r2SCAN meta-GGA predicts that I_Te in Zn₃HgS₃Te [No. 156] (1 in every 4 substituted) has a unit-cell edge length a of 4.031 Å, a c of 13.45 Å, an average distance from the dopant site to its 4 nearest neighbors of 2.807 Å and a ΔV/V (per-atom volumes) of 1.448 %.
r2SCAN meta-GGA predicts that Ni substituting for Pt (site 1 of 4) in La3YPt8 [Cm] (1 in 24) has a unit-cell edge length a of 9.533 Å, a cell length b of 5.502 Å, a c of 9.460 Å, an average distance from the dopant site to its 6 nearest neighbors of 2.627 Å and a ΔV/V (per-atom volumes) of -0.716 %.
r2SCAN meta-GGA gives Ru_W in WBa₂O₅ [No. 62] (1 in every 4 substituted) a unit-cell edge length a of 7.394 Å, a cell length b of 5.742 Å, a c of 11.51 Å, an average distance from the dopant site to its 6 nearest neighbors of 1.940 Å and a ΔV/V (per-atom volumes) of -0.528 %.
r²SCAN+D3(BJ) gives P_Se (site 5 of 7) in Sn₂V₂SSe₇ [No. 8] (7.14% P substitution) a unit-cell edge length a of 24.68 Å, a cell length b of 3.592 Å, a c of 6.521 Å, an average distance from the dopant site to its 3 nearest neighbors of 2.498 Å and a ΔV/V (per-atom volumes) of 0.059 %.
r2SCAN meta-GGA gives Ni₃Pt₂Co₃ [No. 47] a unit-cell edge length a of 3.556 Å, a cell length b of 3.709 Å, a c of 7.306 Å, a calculated density of 12.80 g/cm³, a mean NN distance of 2.542 Å and an avg. distance from Pt to its 12 NNs of 2.574 Å.
r2SCAN meta-GGA gives Bi_Sn in SnSi₅C₆ [No. 115] (1 in every 4 substituted) a unit-cell edge length a of 3.160 Å, a c of 13.53 Å, an average distance from the dopant site to its 4 nearest neighbors of 2.206 Å and a ΔV/V (per-atom volumes) of 0.760 %.
r2SCAN meta-GGA gives In₂Ir₂Sr [No. 129] a unit-cell edge length a of 4.565 Å and a c of 10.83 Å.
r2SCAN meta-GGA predicts that Ir_Ru in GaPdRu₂Sc₄ [No. 166] (1 in every 8 substituted) has a unit-cell edge length a of 4.588 Å, a c of 22.61 Å, an average distance from the dopant site to its 8 nearest neighbors of 2.816 Å and a ΔV/V (per-atom volumes) of 0.172 %.
r2SCAN meta-GGA predicts that Cl substituting for Se in a sheet of TeSe2 (1 in 24) has a unit-cell edge length a of 4.001 Å, a vertical height h between the lowest and highest atoms of 3.416 Å, an average distance from the dopant site to its 3 nearest neighbors of 2.952 Å and a relative change in area per atom of 2.343 %.
r2SCAN meta-GGA predicts that In₆NPAs₄ [No. 5] has a unit-cell edge length a of 5.903 Å, a cell length b of 17.51 Å and a c of 5.896 Å.
r2SCAN meta-GGA gives MgScPtCu [F-43m] a unit-cell edge length a of 6.395 Å.
r2SCAN meta-GGA gives Bi_Be in zincblende BeS (3.7% Bi substitution) a unit-cell edge length a of 4.936 Å, an average distance from the dopant site to its 4 nearest neighbors of 2.600 Å and a ΔV/V (per-atom volumes) of 3.943 %.